Simulation summary

1. 4H-silicon carbide, Ptᵢ, 4H polytype, charge -1, spin 1/2, about C1 symmetry, nucleus: Si with 4 C at 1.79 to 1.90 Å, 2.75 Å from the atom with the most spin: PBEsol on HSE06 geometries (remark: the isotropic part lacks core polarization) ²⁹Si isotropic hyperfine coupling constant -47.7 MHz, anisotropic part b of the silicon-29 hyperfine interaction (where A∥ = a + 2b) -0.96 MHz
2. Si (silicon), Zn_Si–Te_Si complex, charge +1, spin 1/2, about Cs symmetry, nucleus: Si with 4 Si at 2.36 to 2.37 Å, 2.36 Å from the atom with the most spin, mean of 2 alike: r2SCAN on HSE06 geometries (remark: probably depends on the cell's size; the isotropic part lacks core polarization) ²⁹Si isotropic hyperfine coupling constant -6.31 MHz, anisotropic part b of the silicon-29 hyperfine interaction (where A∥ = a + 2b) -4.11 MHz
3. alpha-quartz silica, Zr_Si–Sn_Si complex, charge +1, spin 1/2, about C1 symmetry, nucleus: Si with 4 O at 1.59 to 1.63 Å, 3.71 Å from the atom with the most spin: DD-PBE0 on HSE06 geometries (remark: the isotropic part lacks core polarization) ²⁹Si isotropic hyperfine coupling constant 0.95 MHz, anisotropic part b of the silicon-29 hyperfine interaction (where A∥ = a + 2b) -0.32 MHz
4. β-silicon nitride in P6₃/m, Ge_Si–Ge_Si complex, charge -1, spin 1/2, about C1 symmetry, nucleus: Si with 4 N at 1.73 to 1.74 Å, 4.51 Å from the atom with the most spin: PBEsol on HSE06 geometries (remark: this charge is never the stable one; the isotropic part lacks core polarization) ²⁹Si isotropic hyperfine coupling constant -25.5 MHz, anisotropic part b of the silicon-29 hyperfine interaction (where A∥ = a + 2b) -0.90 MHz
5. zinc-blende SiGe in F-43m, Hg on Si's site, an ordered alloy, charge -1, spin 1/2, about Cs symmetry, nucleus: Si with 4 Ge at 2.39 to 2.41 Å, 6.15 Å from the atom with the most spin, mean of 2 alike: DD-PBE0 on HSE06 geometries (remark: sensitive to the k-mesh; the isotropic part lacks core polarization) ²⁹Si isotropic hyperfine coupling constant -11.6 MHz, anisotropic part b of the silicon-29 hyperfine interaction (where A∥ = a + 2b) -3.79 MHz
6. zircon-type hafnium silicate, V_Hf–P_Si complex, charge 0, spin 1/2, about C1 symmetry, nucleus: Si with 4 O at 1.61 to 1.70 Å, 1.7 Å from the atom with the most spin: DD-PBE0 on HSE06 geometries (remark: this charge is never the stable one; the isotropic part lacks core polarization) ²⁹Si isotropic hyperfine coupling constant 33.0 MHz, anisotropic part b of the silicon-29 hyperfine interaction (where A∥ = a + 2b) -0.98 MHz